Q: What does RPBE on rescaled rev-vdW-DF2 geometries give for O penetration into Ru(10-10) (the most weakly bound atom of an adsorbed layer of 4.3 O atoms/nm² (3 per cell), with the others left on the surface, from its most stable site up to 2.15 Å deep to that 2.15 to 4.3 Å deep) (remark: not checked against measurements; not the effective barrier, as the route passes a lower minimum that would trap the atom)?
A: The ETS − EIS without zero-point energy is 1.85 eV.

Task: estimate the r2SCAN+rVV10 on rescaled rev-vdW-DF2 geometries result for O diffusion toward the bulk at the Si-terminated Mo₃Si(110) surface (1.5 O atoms/nm², from its most stable site up to 2.15 Å deep to that 2.15 to 4.3 Å deep) (remark: not checked against measurements; not the effective barrier, as the route passes a lower minimum that would trap the atom).
Answer: ETS − EIS without zero-point energy 0.57 eV

Task: estimate the RPBE on rescaled rev-vdW-DF2 geometries result for inward diffusion of F at the Si-terminated NiSi2(111) surface (the most weakly bound atom of an adsorbed layer of 9.8 F atoms/nm² (5 per cell), with the others left on the surface, from its most stable site up to 2.58 Å deep to that 2.58 to 5.16 Å deep) (remark: not checked against measurements; a whole plane shifted sideways, so it may depend on the slab's size; not the effective barrier, as the route passes a lower minimum that would trap the atom).
Answer: ETS − EIS without zero-point energy 1.83 eV

Q: What does RPBE on rescaled rev-vdW-DF2 geometries give for B out-diffusion at the Al-terminated θ-CuAl₂(001) surface (1.4 B atoms/nm², from its most stable site up to 2.15 Å deep to that on the surface) (remark: not checked against measurements; the highest saddle may be that of a move along the surface; not the effective barrier, as the route passes a lower minimum that would trap the atom)?
A: The ETS − EIS without zero-point energy is 0.51 eV.